DFT results

[MACE-MPA-0 (machine-learned potential)] TiWMn4 in P-3m1: formation enthalpy = -0.24 eV per atom
[GGA-PBEsol] Cs2WO3 in No. 190: formation enthalpy = -1.81 eV per atom
[MS2] Ga2F3 in No. 12 (remark: doubtful: it includes the strain energy of another functional's geometry): formation enthalpy = -1.88 eV per atom
[MACE-MPA-0 (machine-learned potential)] KScIn2Br6 in No. 146, ordered R3 structure with 70% unlike-atom pairs: formation enthalpy = -1.47 eV per atom
[optB88-vdW] Ag3AuCd2O8 in No. 2 (remark: doubtful: it includes the strain energy of another functional's geometry): formation enthalpy = -0.67 eV per atom
[HSE06+D3(BJ)] LaH2Br in No. 166 (remark: doubtful: it includes the strain energy of another functional's geometry): formation enthalpy = -1.36 eV per atom
[GGA-PBEsol] Ba2CaMgCd2Bi2As2 in No. 8: formation enthalpy = -0.74 eV per atom
[r²SCAN] HgScAu in P-62m: formation enthalpy = -0.59 eV per atom